| Formula | Space group | System | Theory | Remark | Result |
|---|---|---|---|---|---|
| monoclinic Co2Fe2PdPtNi2 | P2/m | - | BEEF-vdW | doubtful: it includes the strain energy of another functional's geometry | alloy formation enthalpy from the P2/m parent compounds CoFePdNi and CoFePtNi -0.929 meV atom⁻¹ |
| monoclinic Tl2RuCl2Br4(001) slab | C2/m | 5.8 Å film | PBEsol | - | DOS near EF (about ±0.2 eV) 0.578 states/eV per atom; spin polarization near the Fermi level -95.91 %; largest local spin magnetic moment μ_spin 1.221 μB |
| monoclinic Pb2Cd2S3Te(010) slab | Cm | 4.1 Å film | HSEsol+SOC | doubtful: it includes the strain energy of another functional's geometry | surface energy γ 0.2 J/m² |
| MoIr2Rh | Cmcm | Ni substituting for Rh, 1 in 8 | TM | doubtful: it includes the strain energy of another functional's geometry | substitution energy 0.5 eV |